Calculated properties

Crystal  System  Method  Remark  Energy (enthalpy) relative to AbBcA BaCcB stacking [meV per unit cell]
bilayer of α-In2Se3-type In2S3 (fourfold side up) on α-In2Se3-type In2S3 (fourfold side down) in AbBcA AcBbA stacking  P$_{⊥}$ = 8 GPa, sites bottom → top, anions uppercase  HSE06-D3(BJ) on r2SCAN+rVV10 geometries  not checked against measurements; a layer's own planes slip at some shifts, so it may keep its form only by symmetry; sensitive to the layer spacing, which this method didn't relax  637.27